compound & space group & method & density [g/cm³] & energy above competing phases [meV/atom] & cohesive energy [eV/atom] \\
\hline
Re$_{2}$Fe$_{3}$Si$_{8}$ & I4$_{1}$/a & r2SCAN meta-GGA & 7.71 & 86 & 5.36 \\